formula; system; functional; remark; result
unsaturated As bond with As, Ga and In back-bonds, one each, near the interface of Al2O3 on As-terminated In0.5Ga0.5As(001); 1.4 Å into the In0.5Ga0.5As from interface 2, the lower As-terminated (001) face of In0.5Ga0.5As against Al2O3, total charge 0, reaction: As• + NH3 → As-NH2 + H; r2SCAN + transition-state theory with a kT/h prefactor; "one path at one site in one model; the bonds that change differ from those named; the released atom ends up bonded, not free; not checked against measurements"; "log10 of the zero-point-corrected forward rate per second (at 125 °C) 3.4; log10 of the zero-point-corrected forward rate per second (at 400 °C) 7.5"
Si DB (back bonds: 2 Ge, 1 Si) near the HfO2/SiO2/Si0.75Ge0.25(001) interface (Si0.75Ge0.25 pseudomorphic to Si); 0.6 Å into the Si0.75Ge0.25 from interface 4, the lower (001) face of Si0.75Ge0.25 against SiO2, total charge 0, reaction: Si• + HF → Si-F + H; r2SCAN + transition-state theory with a kT/h prefactor; "one path at one site in one model; a route with other bond changes is lower; the released atom ends up bonded, not free; not checked against measurements"; "log10 of the zero-point-corrected forward rate per second (at 125 °C) -4.0; log10 of the zero-point-corrected forward rate per second (at 400 °C) 3.1; log10 of the zero-point-corrected reverse rate per second (at 125 °C) -7.1; log10 of the zero-point-corrected reverse rate per second (at 400 °C) 1.3"